Computed values

rhombohedral Al3In4PAs6 (R3m, No. 160) by SevenNet-0 (machine-learned potential) → bulk modulus 54 GPa
tetragonal WAsBi (I4/mmm, No. 139) by rev-vdW-DF2 → average volume per atom 22 Å^3/atom
cubic PtFe4Hf (F-43m, No. 216), spin arrangement: tetrahedral by LDA → DOS near EF (about ±0.2 eV) 1.635 states/eV per atom, maximum atom-resolved spin moment 1.450 μ_B, energy referenced to the calculation started from parallel spins 150.4 meV per Fe atom
trigonal Hg3SSe2 (P3m1, No. 156), uniaxial [0001] strain of -2% by GAM → strain-induced change in total energy 2.303 meV/atom, longitudinal stress in uniaxial tension (+) or compression (−) -1.048 GPa
Ta3NbFe4Co4Ga4 (P-43m), +3% biaxial strain in the (111) plane by PET-OMat-S (machine-learned potential) → average volume per atom 14 Å^3/atom
trigonal Gd2CN2O2 (P-3m1, No. 164), under biaxial strain of -0.75% in the (0001) plane by r²SCAN → average volume per atom 14 Å^3/atom
tetragonal InNa2H5 (P4/mmm, No. 123) by r²SCAN (remark: without LO-TO splitting) → highest Γ-point phonon frequency 1769 cm^-1
rhombohedral Ge4SnSTe4 (R-3m, No. 166), P = 2 GPa by PBEsol → average volume per atom 24 Å^3/atom